Simulation summary

low-density amorphous structure of InGaZnO4 at 5.24 grams per cubic centimetre, Ga atom (bonded to 4 O at 1.83 to 1.93 Å), defect-free, melt-quenched sample 8 by HSE06 on r2SCAN geometries (remark: such values missed their lab check; a learned potential made the glass) -> quadrupole coupling C_Q of ⁷¹Ga -11.6 MHz